HSE predicts that Ga4N2PSb [Amm2] has an electronic density of states near the Fermi level (within about 0.4 eV) of 0.117 states/eV per atom. r²SCAN gives a (100) film of CaAuZn3 (about 8 Å thick, with Pt for the outermost Au) (remark: doubtful) an electronic density of states near the Fermi level (within about 0.2 eV) of 0.317 states/eV per atom.